Computed values

| Crystal | Symmetry | System | Method | Remark | Result |
|---|---|---|---|---|---|
| Heusler NbCo2Al | Fm-3m | substitutional Cu on the Co site, 12.5% Cu doping | r²SCAN+rVV10 | - | DOS near EF (about ±0.4 eV) 0.292 states/eV per atom; spin polarization around the Fermi energy 17.45 %; M_tot per cell 7.606 μ_B; largest atomic spin magnetic moment 1.328 μ_B |
| Sc6Ge2PTe3(010) surface | C2/m | 5.9-Å-thick slab | DFT-r2SCAN | - | DOS near EF (about ±0.2 eV) 0.776 states/eV per atom |
| Ge2Bi2Te5 | R3m | - | r²SCAN+rVV10 | - | length of lattice vector a 4.262 Å; length of lattice vector c 54.34 Å |
| CaCo4Cu3O12 | Im-3 | Ni substituting for Co, 1 in 8 | DFT-HSE06 | - | M_tot per cell 5 μ_B; largest atomic spin magnetic moment 1.604 μ_B |
| AuCu5Sn3Bi3 | P3m1 | neutral Cu vacancy (site 4 of 5), 36-atom supercell, referenced to the pure elements | DFT-r2SCAN | - | formation energy 0.4 eV |
| Na2Mn3Cl8 | R-3m | substitutional Br on the Cl site (3-fold site), site fraction 1/16 | DFT-HSE06 | - | computed width of the largest electronic gap close to EF 4.787 eV; computed energy gap between occupied and unoccupied states 4.787 eV; M_tot per cell 30 μ_B; largest atomic spin magnetic moment 4.582 μ_B |
| In4PAsSb2 | I-42m | neutral Sb vacancy, 32-atom cell, from the pure elements | DFT-PBEsol | doubtful: it includes the strain energy of another functional's geometry | formation energy 2.2 eV |
| PdAu2Zn2 | R-3m | neutral Pd vacancy, 35-atom supercell | r²SCAN+SOC | - | DOS near EF (about ±0.4 eV) 0.247 states/eV per atom |
| La3CuGeS7 | P6_3 | substitutional P on the S site (site 2 of 3), site fraction 1/14 | DFT-r2SCAN | - | M_tot per cell 1 μ_B; largest atomic spin magnetic moment 0.282 μ_B |
| MgTi5Ni6 | C2/m | neutral Ti vacancy (site 1 of 3), 24-atom cell | WC | - | DOS near EF (about ±0.4 eV) 0.926 states/eV per atom |
| Ti2Te(100) surface | I4/mmm | 8.7-Å-thick slab | r²SCAN+SOC | - | vacuum work function 3.6 eV |
| Ti3In | Fm-3m | neutral Ti on the In site, 32-atom supercell, Ti-rich conditions | r²SCAN+D3(BJ) | doubtful: it includes the strain energy of another functional's geometry | formation energy 0.2 eV |
| Be6NiZn | R-3m | substitutional Ga on the Be site (next to 10 Be, 1 Ni and 3 Zn), site fraction 1/24 | r²SCAN+rVV10 | doubtful | energy of substitution 0.8 eV |
| Rh5Pt2 | I4/mmm | (001) surface, 13.4 Å film | DFT-r2SCAN | - | vacuum work function 5.6 eV |
| MoSi2 | - | (101) film, about 12 Å thick, with Ge for the outermost Si | TM | - | computed bandgap 0.0 eV |
| In2Ga3As2Sb3 | Imm2 | - | PET-OMAD-S+D3(BJ) (machine-learned potential) | without LO-TO splitting | maximum zone-center phonon frequency (no LO-TO splitting) 237 cm⁻¹ |
| Sr3Ga4 | Immm | (100) surface, 8.6 Å film | DFT-HSE06 | - | DOS near EF (about ±0.2 eV) 0.475 states/eV per atom |
| tetragonal YNbO4(001) surface | - | 10.9-Å-thick slab | HSE12 | - | valence band maximum below the vacuum level 8.7 eV |
| ZnCdSe2 | Pmn2_1 | - | AM05 | - | median energy of optical transitions 4.624 eV |
| Heusler FeCo2Ge | Fm-3m | substitutional Rh on the Co site, site fraction 1/16 | rev-vdW-DF2 | - | DOS near EF (about ±0.4 eV) 1.196 states/eV per atom; spin polarization around the Fermi energy -67.37 %; M_tot per cell 42.79 μ_B; largest atomic spin magnetic moment 2.785 μ_B |
| TiCo2Pt | P4/mmm | - | EAM (force field) | - | elastic stiffness c44 100.5 GPa; Poisson's ratio (Voigt–Reuss–Hill average) 0.356 |
| Co2Ni2Cu | - | (10-10) film, about 8 Å thick (on the ordered crystal's own axes) | DFT-HSE06 | doubtful | vacuum work function 3.9 eV |
| MgCd3Te4 | P-43m | substitutional Ga on the Cd site, site fraction 1/12 | DFT-PBEsol | - | computed width of the largest electronic gap close to EF 0.810 eV; computed energy gap between occupied and unoccupied states 0.000 eV |
| AgCr4AlS8 | F-43m | neutral Al on the Cr site, 28-atom supercell, referenced to the pure elements | DFT-HSE06 | not the ground state; doubtful: it includes the strain energy of another functional's geometry | formation energy -0.3 eV |